First-principles data

* amorphous InGaZnO4 network, one Kr atom, lowest-energy interstitial site of one cell, centre 1.67 Å from the nearest pristine host atom, shortest contact with the host Kr···O 2.75 Å, static configuration: r2SCAN+rVV10 (remark: a learned potential made the glass; bonds of the glass change; the energy may include a settling of the glass) net Bader charge of the krypton atom 0.01 e, max. atomic displ. (host atoms) 1.91 angstrom, glass strain energy 0.52 eV